DFT results

With PBEsol, we obtain for tetragonal ZnCs2F4 in I4/mmm a long-wavelength refractive index (mean over directions) of 1.606 and a birefringence (extraordinary less ordinary index) of -0.011.
Calculations on trigonal MgCa2Te3 in P-3m1 with PBEsol yield a long-wavelength refractive index (mean over directions) of 2.724 and a birefringence (extraordinary less ordinary index) of 0.007.